{"compound": "Hf2MnAs2", "space_group": "Cm", "method": "DFT (LDA)", "remark": "doubtful: it includes the strain energy of another functional's geometry", "E_f [eV per atom]": -0.7}
{"compound": "orthorhombic PAsO4", "space_group": "Pnma", "method": "HSE06@PBE", "computed electronic band gap [eV]": 6.4}
{"compound": "tetragonal ordered FeS0.5Se0.5", "space_group": "P4mm", "method": "rev-vdW-DF2", "E_f [eV per atom]": -0.5}
{"compound": "orthorhombic ordered Sn0.25Si0.75", "space_group": "Cmcm", "system": "neutral silicon-site vacancy (next to 2 Si and 2 Sn), 32-atom supercell, Si-rich conditions", "method": "DFT (LDA)", "remark": "doubtful: it includes the strain energy of another functional's geometry", "formation energy [eV]": 2.6}